Simulation summary

Crystal	Symmetry	Case	Method	Calculated minimum vertical band gap [eV]
MgB2GeO6	#148	+4.5% (11-20) biaxial strain	HISS+SOC	7.162